DFT results

r2SCAN run on Ag3Sb (Pmm2), Mg substituting for Ag (site 3 of 3), 16.7% Mg finished: density of states within about 0.4 eV of the Fermi level = 0.285 states/eV per atom
PBE run on PtSeTe (P3m1), neutral Pt-on-Te antisite, 27-atom cell finished: density of states within about 0.4 eV of the Fermi level = 0.331 states/eV per atom
PBE run on Li2Ga2AlGe (P1, triclinic) finished: density of states within about 0.4 eV of the Fermi level = 0.253 states/eV per atom
PBE run on ZrMoSi (Fmmm, orthorhombic), neutral vacant Zr site, supercell of 24 atoms finished: density of states within about 0.4 eV of the Fermi level = 0.710 states/eV per atom
PBE run on HfTa2C3 (P-3m1, trigonal) finished: density of states within about 0.4 eV of the Fermi level = 0.287 states/eV per atom
r2SCAN run on NiO (nickel oxide) (I4/mmm, tetragonal), substitutional Fe impurity at the Ni site, doped with 25% iron and biaxially strained by +2.4% in the (001) plane (remark: not the ground state) finished: density of states within about 0.4 eV of the Fermi level = 0.356 states/eV per atom, spin polarisation near the Fermi level = -99.89 %, net spin moment of the cell = 9.999 μB, largest spin moment on one atom = 3.800 μB
r2SCAN run on Li3Ag (P63/mmc), Pd substituting for Ag, 25% Pd finished: density of states within about 0.4 eV of the Fermi level = 0.325 states/eV per atom
PBEsol run on BaPtSi3 (I4mm, tetragonal), neutral C interstitial, supercell of 25 atoms finished: density of states within about 0.4 eV of the Fermi level = 0.328 states/eV per atom
PBE run on Sr2AsH (P4/mmm, tetragonal) finished: density of states within about 0.4 eV of the Fermi level = 0.058 states/eV per atom
r2SCAN run on CoNi4Al2Si3 (Amm2), Ag substituting for Ni (next to 2 Al, 6 Ni and 6 Si), 12.5% Ag finished: density of states within about 0.4 eV of the Fermi level = 0.354 states/eV per atom
PBEsol run on NbWTi2O8 (Cmmm, orthorhombic), neutral vacant O site (next to 1 Nb, 1 Ti and 1 W), supercell of 24 atoms finished: density of states within about 0.4 eV of the Fermi level = 0.409 states/eV per atom
rev-vdW-DF2 run on Lu2IrAgBi2 (R3m) finished: density of states within about 0.4 eV of the Fermi level = 0.159 states/eV per atom
r2SCAN+rVV10+SOC run on Ni3Au3Sn2 (R-3m) finished: density of states within about 0.4 eV of the Fermi level = 0.460 states/eV per atom
PBEsol run on Si2CGe (P3m1, trigonal), neutral vacant C site (site 1 of 2), supercell of 32 atoms finished: density of states within about 0.4 eV of the Fermi level = 0.173 states/eV per atom
LDA run on WMoSi4 (Cmmm), neutral W vacancy, 48-atom cell finished: density of states within about 0.4 eV of the Fermi level = 0.100 states/eV per atom
PBE+D3(BJ) run on NbWSe4 (P-3m1), V substituting for W, 1 in 6 (remark: doubtful) finished: density of states within about 0.4 eV of the Fermi level = 0.481 states/eV per atom